Simulation summary

crystal  case  method  remark  result
the reaction SiCl3N(C(CH3)(NCH(CH3)2))(CH(CH3)2)* → iPr-amd* + SiCl3* on Ni/Si-terminated NiSi(111)  iPr-amd: N,N'-diisopropylacetamidinate  harmonic transition-state theory on r2SCAN+rVV10//rev-vdW-DF2  the same calculation in rev-vdW-DF2 missed its lab check on barriers; only an estimate, as no saddle converged  log10 of the reverse rate constant in s⁻¹ at 300 °C, per site at unit coverages -13.7; log10 γ at 300 °C, γ = reaction probability per gas-surface collision -6.8
CH₂C* → CH₂* + C* on Si-terminated TaSi₂(101̄2)  -  harmonic transition-state theory on rev-vdW-DF2  this method missed its lab check on barriers; the surface itself rearranges  log10 of the reverse rate constant in s⁻¹ at 300 °C, per site at unit coverages 8.1
elementary reaction C₂H₅* → CH₃* + CH₂* on the Sc–Si termination of ScSi(010) (indices for a cell with c < a < b)  -  harmonic transition-state theory on optB88-vdW//rev-vdW-DF2  the same calculation in rev-vdW-DF2 missed its lab check on barriers; the program warned about an electronic state  log10 of the reverse rate constant in s⁻¹ at 300 °C, per site at unit coverages -0.3
the reaction SiCl2I2* → SiCl2I* + I* on Si-terminated tetragonal WSi2(112)  -  harmonic transition-state theory on optB88-vdW//rev-vdW-DF2  the same calculation in rev-vdW-DF2 missed its lab check on barriers  log10 of the reverse rate constant in s⁻¹ at 300 °C, per site at unit coverages 6.3; log10 γ at 300 °C, γ = reaction probability per gas-surface collision 0.0
Me-amd* + SiCl₃* formation from SiCl₃N(C(CH₃)(NCH₃))(CH₃)* on (100)-oriented, Co/Si-terminated CoSi  Me-amd: N,N'-dimethylacetamidinate  harmonic transition-state theory on optB88-vdW//rev-vdW-DF2  the same calculation in rev-vdW-DF2 missed its lab check on barriers; DFT didn't follow the whole path  log10 of the reverse rate constant in s⁻¹ at 300 °C, per site at unit coverages -4.6; log10 γ at 300 °C, γ = reaction probability per gas-surface collision 0.0
CH₂C* → CH₂* + C* on Si-terminated PtSi(011) (b < a < c setting)  -  harmonic transition-state theory on rev-vdW-DF2  this method missed its lab check on barriers  log10 of the reverse rate constant in s⁻¹ at 300 °C, per site at unit coverages 3.3
the reaction NCCHO* → CHCN* + O* on Cu(111)  -  harmonic transition-state theory on RPBE//rev-vdW-DF2  -  log10 of the reverse rate constant in s⁻¹ at 300 °C, per site at unit coverages 3.7; log10 γ at 300 °C, γ = reaction probability per gas-surface collision -19.9
*MoF₆ + *Al → *MoF₅ + *AlF on Mo(110)  -  harmonic transition-state theory on rev-vdW-DF2  this method missed its lab check on barriers; the barrier may be too low, as DFT didn't follow the whole path  log10 of the reverse rate constant in s⁻¹ at 300 °C, per site at unit coverages -11.4
reaction CuI* + Al* → AlI* + Cu* on Al-terminated θ-CuAl2(001)  -  harmonic transition-state theory on RPBE//rev-vdW-DF2  the surface itself rearranges; the saddle is only one stage's, and another may be higher; DFT didn't follow the whole path  log10 of the reverse rate constant in s⁻¹ at 300 °C, per site at unit coverages 13.1
the reaction Sc(cyclo[C(CH2)CHCHCHCH])* → Sc* + cyclo[C(CH2)CHCHCHCH]* on Al/Sc-terminated Al3Sc(111) precovered with 12.1 N per nm²  1.16 nm² cell  harmonic transition-state theory on optB88-vdW//rev-vdW-DF2  the same calculation in rev-vdW-DF2 missed its lab check on clean surfaces' barriers; the surface itself rearranges; the layer rearranges into a higher form than its reference, and a lower one may exist; the layer rearranges into a lower form than its reference; the layer has a lower arrangement that the search missed; counts from the reactant's rearranged layer; the top may be too high, as its layer is in a higher form than the reactant's; may include a further rebuilding of the surface  log10 of the reverse rate constant in s⁻¹ at 300 °C, per site at unit coverages -10.1
dissociation step *Ir(CH₂CHCH₂)(CO)₃ → *Ir(CO)₃ + *CH₂CHCH₂ on the (111) facet of Ir  -  harmonic transition-state theory on r2SCAN+rVV10//rev-vdW-DF2  the same calculation in rev-vdW-DF2 missed its lab check on barriers; it probably has a faster way to split  log10 of the reverse rate constant in s⁻¹ at 300 °C, per site at unit coverages 2.0; log10 γ at 300 °C, γ = reaction probability per gas-surface collision 0.0
the reaction Si2H6* → SiH3SiH2* + H* on Si-terminated CoSi2(111) precovered with 6.3 CH2CHCH2 per nm²  1.12 nm² cell  harmonic transition-state theory on rev-vdW-DF2  this method missed its lab check on clean surfaces' barriers; the surface itself rearranges; the layer rearranges into a higher form than its reference, and a lower one may exist; the search may have missed a lower arrangement of the layer; the barrier may be too low, as DFT didn't follow the whole path; a lower path may have been missed  log10 of the reverse rate constant in s⁻¹ at 300 °C, per site at unit coverages 2.7
the reaction CHCHC* → CHC* + CH* on Si-terminated tetragonal MoSi2(112)  -  harmonic transition-state theory on RPBE//rev-vdW-DF2  the surface itself rearranges; a much lower path may exist  log10 of the reverse rate constant in s⁻¹ at 300 °C, per site at unit coverages -7.6
loss of one H atom from adsorbed CH₃C(CH)CH₃ to the Al/Co-terminated CoAl(110) surface, leaving CH₃C(C)CH₃* and H*  -  harmonic transition-state theory on rev-vdW-DF2  this method missed its lab check on barriers  log10 of the reverse rate constant in s⁻¹ at 300 °C, per site at unit coverages 5.4
reaction cyclo[CCHCHCHCH]* → CHCHCHCHC* on Ru/Si-terminated CsCl-type RuSi(110)  -  harmonic transition-state theory on optB88-vdW//rev-vdW-DF2  the same calculation in rev-vdW-DF2 missed its lab check on barriers; the surface itself rearranges  log10 k_b(300 °C) in s⁻¹, backward reaction 1.5
SiHOCH(CH₃)₂* → CH₃CH(CH₃)O* + SiH* on the Si-terminated C49-TiSi₂(021) surface (a < c < b)  -  harmonic transition-state theory on rev-vdW-DF2  this method missed its lab check on barriers  log10 of the reverse rate constant in s⁻¹ at 300 °C, per site at unit coverages 4.0
reaction CNH* → NH* + C* on Si-terminated TiSi(210) (axes b < c < a)  -  harmonic transition-state theory on optB88-vdW//rev-vdW-DF2  the same calculation in rev-vdW-DF2 missed its lab check on barriers; the surface itself rearranges  log10 of the reverse rate constant in s⁻¹ at 300 °C, per site at unit coverages -3.1
SiH₂OC(CF₃)(CHC(CF₃)(O))* → SiHOC(CF₃)(CHC(CF₃)(O))* + H* on Ru(0001)  -  harmonic transition-state theory on r2SCAN+rVV10//rev-vdW-DF2  the same calculation in rev-vdW-DF2 missed its lab check on barriers  log10 of the reverse rate constant in s⁻¹ at 300 °C, per site at unit coverages 12.4
the reaction Ti(CH3)Cl3* + AlI3* → Ti(CH3)Cl2* + AlClI3* on Al-terminated γ-TiAl(110)  -  harmonic transition-state theory on RPBE//rev-vdW-DF2  a bond is so stretched that an adsorbate may be little more than its pieces; may include the slab's own magnetism; the program warned about an electronic state; the path may rise further; only an estimate, as no saddle converged; a reactant or product has no intact minimum; further bonds break past the saddle  log10 of the reverse rate constant in s⁻¹ at 300 °C, per site at unit coverages 10.7
loss of one I atom from adsorbed AlF₂I to the Al/Ir-terminated IrAl(110) surface, leaving AlF₂* and I*  -  harmonic transition-state theory on rev-vdW-DF2  this method missed its lab check on barriers; DFT didn't follow the whole path  log10 of the reverse rate constant in s⁻¹ at 300 °C, per site at unit coverages 8.6; log10 γ at 300 °C, γ = reaction probability per gas-surface collision 0.0
the reaction Al(CH3CH(CH2)CH3)2(acac)* → Al(CH3CH(CH2)CH3)2* + acac* on Al/Ni-terminated NiAl(110)  acac: acetylacetonate  harmonic transition-state theory on RPBE//rev-vdW-DF2  only an estimate, as no saddle converged  log10 of the reverse rate constant in s⁻¹ at 300 °C, per site at unit coverages 0.0; log10 γ at 300 °C, γ = reaction probability per gas-surface collision -26.1
Nb(CH₃)₂(ads) → Nb(CH₃)(ads) + CH₃(ads) on NbSi₂(101̄2) with Si termination  -  harmonic transition-state theory on optB88-vdW//rev-vdW-DF2  the same calculation in rev-vdW-DF2 missed its lab check on barriers  log10 of the reverse rate constant in s⁻¹ at 300 °C, per site at unit coverages 7.5
reaction Al(N(CH3)2)* + H* → Al* + HN(CH3)2* on Al-terminated Al3Ti(110)  -  harmonic transition-state theory on rev-vdW-DF2  this method missed its lab check on barriers; the saddle is only one stage's, and another may be higher; DFT didn't follow the whole path  log10 of the reverse rate constant in s⁻¹ at 300 °C, per site at unit coverages 3.9
decomposition of adsorbed Ti(CH₃CH(CH₃)OH)(NH₂) to adsorbed Ti(NH₂) and CH₃CH(CH₃)OH species on the N/Ti-terminated (100) surface of TiN  -  harmonic transition-state theory on rev-vdW-DF2  this method missed its lab check on barriers; only an estimate, as no saddle converged; a reactant or product has no intact minimum  log10 of the reverse rate constant in s⁻¹ at 300 °C, per site at unit coverages 10.7